Calculated properties

Formula, Theory, Remark, Thermochemical threshold energy at 0 K [eV]
gas-phase dissociative ionization e⁻ + WF5(OSiMe3) → WF5⁺ + OSiMe3 + 2 e⁻, r2SCAN-D4//ωB97X-D3(BJ), not checked against measurements, 13.58